Computed values

## SrC2 (C2/m)
r²SCAN+rVV10 results
magnetization M: 0.00 μ_B/atom

## monoclinic CrHfTiO₇ (C2)
r²SCAN+rVV10 results
magnetization M: 0.00 μ_B/atom